First-principles data

Task: estimate the Boltzmann equation in PET-MAD, on a structure that the potential relaxed and DFT didn't result for rhombohedral Zn$_{2}$Pt$_{3}$O$_{8}$ (space group R-3m) (temperature: 300).
Answer: MLIP-BTE ⟨κ$_{lat}$⟩ at 300 K 23.43 W/m·K, MLIP-BTE lattice thermal conductivity κ$_{L}$ in the best-conducting direction at 300 K 31.78 W/m·K, κ$_{L}$ along the lowest-κ direction at 300 K (MLIP, BTE) 6.75 W/m·K, κ$_{L}$,max/κ$_{L}$,min at 300 K (MLIP, BTE) 4.71, average isotopically pure lattice thermal conductivity at 300 K (BTE, machine-learning potential) 23.88 W/m·K and mean frequency-normalised phonon linewidth at 300 K from MLIP-based Boltzmann transport 1.19 %

Task: estimate the r2SCAN meta-GGA result for MgHf2N3 (space group C2/m).
Answer: E$_{form}$ -1.75 eV atom⁻¹

Q: What does r²SCAN+D4 give for rhombohedral ZrNbSi$_{2}$P$_{5}$ (space group R3m)?
A: The crystal density is 3.78 g cm⁻³ and the DOS at the Fermi level is 0.447 per eV per atom.

Q: What does r2SCAN meta-GGA give for the (021) surface plane of orthorhombic CaPd$_{3}$O$_{6}$ (space group Cmmm)?
A: The E$_{vac}$ − E$_{VBM}$ is 5.47 eV.

Q: What does r²SCANh give for LiCr(TeO3)2 (space group P3)?
A: The maximum local moment m$_{max}$ is 2.42 μ_B, the magnetic polarization J is 0.00 T and the energy gain of the FM state over the most stable alternative spin configuration is -3 meV per magnetic atom.

Task: estimate the HSE06, on the structure from r²SCAN+U result for Ca3Mn2W2O12 (space group P1).
Answer: ε$_{∞}$ 4.86

Q: What does r²SCAN+U give for rhombohedral VO(BO$_{3}$) (space group R3m)?
A: The atomic volume is 16.2 Å³ per atom.

Task: estimate the a learned potential, on a structure that the potential relaxed and DFT didn't result for Zn4SbPI2 (space group I-42m).
Answer: volume of the MLFF-optimized structure without DFT optimization 27.75 Å³ per atom, energy of formation ΔE$_{f}$ from a machine-learned interatomic potential at the geometry optimized with that potential rather than DFT -0.354 eV atom⁻¹ and ΔE$_{MLIP}$ vs. competing phases (MLIP-relaxed, not DFT-relaxed) 37 meV per atom

Q: What does r2SCAN meta-GGA give for tetragonal CsAl(CN$_{2}$)$_{2}$ (space group P4$_{1}$22)?
A: The atomic volume is 18.4 Å³ per atom.

Q: What does DFT (PBEsol) give for tetragonal V$_{5}$Ge$_{3}$ (space group I4/mcm)?
A: The upshift of the highest-wavenumber Raman line at 1% compressive linear strain is 18.9 cm^-1.

Q: What does strained cells' stresses (r²SCAN+rVV10) give for chalcopyrite BeSnAs$_{2}$ (temperature: 600, bands: hse06, carriers: electrons, doping: 19)?
A: The P-wave modulus (AMSET input) is 132 GPa.

Q: What does r2SCAN meta-GGA give for pyrite-type NiSe2 (space group Pa-3)?
A: The net magnetic moment μ is 0.00 μ_B/atom.